{"compound": "monoclinic Cu2AsCl6", "space_group": "C2/c, no. 15", "method": "r²SCAN+U+rVV10", "mean Bader charge on copper atoms [e]": 0.81, "mean Bader charge on arsenic atoms [e]": 1.36, "mean Bader charge on chlorine atoms [e]": -0.50}
{"compound": "monoclinic Cu5Au2Al2", "space_group": "C2/m, no. 12", "method": "DFT (r2SCAN)", "mean Bader charge on copper atoms [e]": -0.25, "mean Bader charge on gold atoms [e]": -1.04, "mean Bader charge on aluminum atoms [e]": 1.66}
{"compound": "orthorhombic BaAg2ZnIn", "space_group": "Imm2, no. 44", "method": "DFT (r2SCAN)", "mean Bader charge on barium atoms [e]": 1.28, "mean Bader charge on silver atoms [e]": -0.49, "mean Bader charge on zinc atoms [e]": -0.20, "mean Bader charge on indium atoms [e]": -0.09}
{"compound": "tetragonal BaZnAsF", "space_group": "P4/nmm, no. 129", "method": "DFT (r2SCAN)", "mean Bader charge on barium atoms [e]": 1.56, "mean Bader charge on zinc atoms [e]": 0.53, "mean Bader charge on arsenic atoms [e]": -1.23, "mean Bader charge on fluorine atoms [e]": -0.86}
{"compound": "cubic Y3In", "space_group": "Pm-3m, no. 221", "method": "DFT (r2SCAN)", "mean Bader charge on yttrium atoms [e]": 0.77, "mean Bader charge on indium atoms [e]": -2.31}
{"compound": "tetragonal Rb2SrV4O12", "space_group": "P4/nbm, no. 125", "method": "DFT (r2SCAN)", "mean Bader charge on rubidium atoms [e]": 0.90, "mean Bader charge on strontium atoms [e]": 1.71, "mean Bader charge on vanadium atoms [e]": 2.26, "mean Bader charge on oxygen atoms [e]": -1.05}
{"compound": "triclinic Cd2Fe(PO4)2", "space_group": "P-1, no. 2", "method": "r²SCAN+U", "mean Bader charge on cadmium atoms [e]": 1.43, "mean Bader charge on iron atoms [e]": 1.50, "mean Bader charge on phosphorus atoms [e]": 3.87, "mean Bader charge on oxygen atoms [e]": -1.51}
{"compound": "trigonal ordered Ba1.5Ca0.5ReN3", "space_group": "P-3m1, no. 164", "method": "DFT (r2SCAN)", "mean Bader charge on barium atoms [e]": 1.49, "mean Bader charge on calcium atoms [e]": 1.55, "mean Bader charge on rhenium atoms [e]": 1.35, "mean Bader charge on nitrogen atoms [e]": -1.46}
{"compound": "orthorhombic Fe5CoPt4", "space_group": "Pmmm, no. 47", "method": "DFT (r2SCAN)", "mean Bader charge on iron atoms [e]": 0.68, "mean Bader charge on cobalt atoms [e]": -0.02, "mean Bader charge on platinum atoms [e]": -0.85}
{"compound": "tetragonal TiPd5P", "space_group": "P4/mmm, no. 123", "method": "DFT (r2SCAN)", "mean Bader charge on titanium atoms [e]": 1.59, "mean Bader charge on palladium atoms [e]": -0.31, "mean Bader charge on phosphorus atoms [e]": -0.02}
{"compound": "monoclinic Pd2Ag3Au2", "space_group": "C2/m, no. 12", "method": "DFT (r2SCAN)", "mean Bader charge on palladium atoms [e]": -0.06, "mean Bader charge on silver atoms [e]": 0.19, "mean Bader charge on gold atoms [e]": -0.23}
{"compound": "orthorhombic CeBeH5", "space_group": "Imm2, no. 44", "method": "DFT (r2SCAN)", "mean Bader charge on cerium atoms [e]": 1.83, "mean Bader charge on beryllium atoms [e]": 1.64, "mean Bader charge on hydrogen atoms [e]": -0.69}